Computed values

[optB88-vdW//rev-vdW-DF2] RhO(EtCp) adsorbed on Rh(111) (remark: the same calculation in rev-vdW-DF2 missed its lab check): E_form using solid Rh and CH₄, H₂O and H₂ gases as references = 6.28 eV
[RPBE//rev-vdW-DF2] SiClI adsorbed on Si-terminated Mo3Si(110) (remark: the same calculation in rev-vdW-DF2 missed its lab check): ΔE_form (ref. HCl(g), SiH₄(g), HI(g), H₂(g)) = -1.90 eV
[DD-PBE0] Cl interstitial in low-density amorphous InGaZnO₄ (5.53 g/cm³), at a site where it rests at charge -1 as a chloride ion, with Cl bonded to Zn at 2.24 Å, Zn at 2.36 Å, Fermi level at the conduction band minimum, against ½Cl2 (remark: a learned potential made the glass; not checked against measurements; one site in one model): energy required to form the defect in charge state -1 = -1.79 eV
[rev-vdW-DF2] Al(N(CH3)2)2Cp adsorbed on Al-terminated Al3Ta(110) (remark: this method missed its lab check): formation energy referenced to the free CpAl(N(CH₃)₂)2 molecule = -3.08 eV, E_form using solid Al and CH₄, NH₃ and H₂ gases as references = 6.14 eV
[RPBE//rev-vdW-DF2] SiFI on Si-terminated NiSi₂(111) (remark: the same calculation in rev-vdW-DF2 missed its lab check; some starts fell apart, so it may be short-lived): ΔE_form (ref. HF(g), SiH₄(g), HI(g), H₂(g)) = -1.59 eV
[DFT-HSE06] O₂ interstitial in amorphous In-Zn oxide with a cation ratio of In:Zn = 2:1, mean over sites beside voids, Fermi level at the conduction band minimum, against O2 gas (remark: a learned potential made the glass; not checked against measurements, and a related check on crystals missed; without dispersion): energy required to form the defect in charge state 0 = 1.36 eV, energy required to form the defect in charge state -1 = 0.75 eV, energy required to form the defect in charge state -2 = 0.49 eV
[rev-vdW-DF2] Ti(CH₃CH(CH₃)O) on the N/Ti-terminated TiN(100) surface (remark: this method missed its lab check): E_form using solid Ti and CH₄, H₂O and H₂ gases as references = 1.77 eV
[r2SCAN+rVV10//rev-vdW-DF2] CHCCHCHC adsorbed on N-terminated ε-TaN(10-11) (remark: the same calculation in rev-vdW-DF2 missed its lab check): formation energy relative to CH₄(g) and H₂(g) = 5.33 eV
[RPBE//rev-vdW-DF2] CH₂NC/Cu(111) adsorption system (remark: the same calculation in rev-vdW-DF2 missed its lab check): ΔE_form with CH₄, NH₃ and H₂ gases as the energy reference = 4.90 eV
[rev-vdW-DF2] Ti(CH₃NCH₂) on Al-terminated γ-TiAl(110) (remark: this method missed its lab check): E_form using solid Ti and CH₄, NH₃ and H₂ gases as references = 1.11 eV
[optB88-vdW//rev-vdW-DF2] H atom adsorbed on Mo(110) at a (CH₃)₃CN precoverage of 2.9 nm⁻², 1.75 nm² cell (remark: the same calculation in rev-vdW-DF2 missed its lab check on clean surfaces): E_f [reference species: H₂(g)] = -0.73 eV
[rev-vdW-DF2] SiHF–NiSi(010) adsorption system (nickel/silicon surface termination, Miller indices in the b < a < c setting) (remark: this method missed its lab check): ΔE_form with HF, SiH₄ and H₂ gases as the energy reference = -2.24 eV
[RPBE//rev-vdW-DF2] CH₃CCH₃ adsorbed on C49 TiSi₂(021) with Si termination (a < c < b setting) (remark: the same calculation in rev-vdW-DF2 missed its lab check): formation energy relative to CH₄(g) and H₂(g) = 3.20 eV
[RPBE//rev-vdW-DF2] B2 on Si-terminated CoSi₂(111) (remark: the same calculation in rev-vdW-DF2 missed its lab check): formation energy relative to BH₃(g) and H₂(g) = -0.87 eV
[optB88-vdW//rev-vdW-DF2] CNHC/Ni(111) adsorption system (remark: the same calculation in rev-vdW-DF2 missed its lab check): ΔE_form with CH₄, NH₃ and H₂ gases as the energy reference = 4.22 eV
[RPBE//rev-vdW-DF2] Ru(cyclo[CCHCHCHCH])Cp adsorbed on Ru(10-15) (remark: the same calculation in rev-vdW-DF2 missed its lab check): formation energy (reference species: Ru(s), CH₄(g), H₂(g)) = 11.55 eV
[optB88-vdW//rev-vdW-DF2] CH₃NCH/θ-CuAl₂(001) (Al-terminated) (remark: the same calculation in rev-vdW-DF2 missed its lab check): ΔE_form with CH₄, NH₃ and H₂ gases as the energy reference = 1.40 eV
[DFT-HSE06] a-SiO₂/a-InGaZnO₄ interface with a nearby oxygen vacancy, 1.3 Å into the amorphous InGaZnO4 from interface 1, at a site bonded to 1 Ga + 2 In, Fermi level at the VBM of amorphous InGaZnO4, against O2 molecules (remark: one site in one model; not checked against measurements): formation energy of the +1 charge state = 1.48 eV
[DFT-r2SCAN] one added water molecule (whole or as two hydroxyls) in amorphous In-Ga-Zn oxide (In:Ga:Zn = 1:3:6), at a site beside a void where it rests at charge 0 as two hydroxyls, with O bonded to Zn at 2.01 Å, Zn at 2.22 Å, In at 2.28 Å, and O bonded to Ga at 2.06 Å, In at 2.17 Å, In at 2.20 Å, Fermi level at the conduction band minimum, against water vapour (remark: a learned potential made the glass; not checked against measurements, and a related check on crystals missed; without dispersion; one site in one model): energy required to form the defect in charge state 0 = -1.05 eV
[optB88-vdW//rev-vdW-DF2] CH2C(C)CH adsorbed on Ru/Si-terminated CsCl-type RuSi(110) (remark: the same calculation in rev-vdW-DF2 missed its lab check): formation energy relative to CH₄(g) and H₂(g) = 5.67 eV
[optB88-vdW//rev-vdW-DF2] adsorbed CH₃N on Hf/N-terminated HfN(100) (remark: the same calculation in rev-vdW-DF2 missed its lab check; the program warned about an electronic state): ΔE_form with CH₄, NH₃ and H₂ gases as the energy reference = 0.45 eV
[DFT-HSE06] interstitial H near the interface of SiO₂ with the ±c faces of 4H-SiC, 4.7 Å into the 4H-SiC from interface 2, the C face, (000-1), of 4H-SiC against SiO2, bonded to 1 C + 1 Si at charge +1, bonded to 3 Si at charge -1, Fermi level at the VBM of 4H-SiC, against H2 molecules (remark: one site in one model; not checked against measurements): formation energy of the +1 charge state = 0.60 eV, formation energy of the 0 charge state = 2.96 eV, formation energy of the -1 charge state = 4.20 eV
[DFT-HSE06] F on O's site in amorphous In-Ga-Zn oxide (In:Ga:Zn = 5:1:3), at an O site originally bonded to Zn at 2.10 Å, In at 2.10 Å, In at 2.12 Å, In at 2.33 Å, Fermi level at the conduction band minimum, against ½F2 and ½O2 (remark: a learned potential made the glass; not checked against measurements; one site in one model): energy required to form the defect in charge state +1 = -1.10 eV
[RPBE//rev-vdW-DF2] adsorbed CH₃CH₂CH₂CH₂ on Al/Sc-terminated Al₃Sc(111) (remark: the same calculation in rev-vdW-DF2 missed its lab check): formation energy relative to CH₄(g) and H₂(g) = 3.24 eV
[RPBE//rev-vdW-DF2] CH₃CNHCH₃/δ-Ni₂Si(100) (Ni-terminated, axes b < a < c) (remark: the same calculation in rev-vdW-DF2 missed its lab check): ΔE_form with CH₄, NH₃ and H₂ gases as the energy reference = 3.45 eV
[DFT-r2SCAN] O-site N dopant in amorphous InGaZnO (In/Ga/Zn = 3/2/1), at an O site originally bonded to Ga at 1.84 Å, In at 2.08 Å, In at 2.11 Å, Fermi level at the conduction band minimum, against ½N2 and ½O2 (remark: a learned potential made the glass; not checked against measurements, and a related check on crystals missed; one site in one model): energy required to form the defect in charge state +1 = 5.04 eV, energy required to form the defect in charge state -1 = 4.58 eV
[DFT-HSE06] H interstitial in an amorphous In-Zn mixed oxide (In:Zn = 1:1 by moles of metal), mean over 8 sites with 1 In + 1 Zn around the site, Fermi level at the conduction band minimum, against ½H2 (remark: a learned potential made the glass; not checked against measurements; some of its traps are shallow in r2SCAN, and may ionise in a larger cell): formation energy of the defect with charge -1 (non-hydride configurations excluded at charge -1) = 1.30 eV
[HISS] O vacancy occupied by two H in amorphous Ga-Zn oxide with Ga:Zn = 1:1, mean over sites, Fermi level at the conduction band minimum, against ½O2 and ½H2 (remark: a learned potential made the glass; not checked against measurements): energy required to form the defect in charge state +2 = 5.07 eV, energy required to form the defect in charge state 0 = 4.27 eV
[r2SCAN+rVV10//rev-vdW-DF2] HCOO/Ir(211) adsorption system (remark: the same calculation in rev-vdW-DF2 missed its lab check): ΔE_form with H₂O, CH₄ and H₂ gases as the energy reference = 0.46 eV
[optB88-vdW//rev-vdW-DF2] BN adsorbed on Si-terminated PtSi(011) (axes b < a < c) (remark: the same calculation in rev-vdW-DF2 missed its lab check): ΔE_form with BH₃, NH₃ and H₂ gases as the energy reference = -0.44 eV
[DFT-HSE06] self-trapped holes (a peroxide at charge +2) in amorphous In-Zn oxide (In:Zn = 1:5), on atoms within a few Å of an O site at the top of the valence band, originally bonded to Zn at 1.93 Å, Zn at 1.94 Å, Zn at 1.97 Å, Zn at 2.49 Å, Fermi level at the conduction band minimum, against the perfect film (remark: a learned potential made the glass; not checked against measurements, and a related check on crystals missed; one site in one model): energy required to form the defect in charge state +2 = 2.50 eV
[DFT-HSE06] F on O's site in amorphous In-Ga-Zn oxide (In:Ga:Zn = 3:1:1), at an O site originally bonded to Zn at 1.92 Å, In at 2.06 Å, In at 2.08 Å, Fermi level at the conduction band minimum, against ½F2 and ½O2 (remark: a learned potential made the glass; not checked against measurements; one site in one model): energy required to form the defect in charge state +1 = -1.30 eV